Simulation summary

compound; symmetry; case; functional; remark; effective mass of electrons [m_0]
YLaMgO4; I4mm; -; r²SCAN; -; 0.54
CdSnO2; P4mm; lattice parameters set to SnZnO2 values; vdW-DF; doubtful; 0.42
Ge3Si11; Imm2; -; GGA-PBE; -; 0.29
Zn2Pb3S3Se2; R3m; -; GGA-PBE; doubtful: the gap is so narrow that the bands may be inverted; 0.23
Ga2TeSe; P63mc; -; rSCAN; doubtful; 0.14
Zr2SrBaO6; Fm-3m; -; WC; -; 0.47
VTaO5; Pm; lattice parameters set to TaNbO5 values; PBEsol+U; -; 0.70
Be2Zn3S4Se; R3m; -; r²SCAN; -; 0.43
PtSnS4; -; freestanding sheet, uniaxial strain of +3% parallel to the shortest primitive vector; DFT-LDA; -; 0.51
cubic perovskite ZrCaO3; -; -; GGA-PBE; -; 0.53
Sn2GeSiO8; P2; -; r²SCAN; -; 0.26
Ge5STe4; Cm; +2.4% biaxial (001) strain at constant perpendicular cell length; r²SCAN; -; 0.25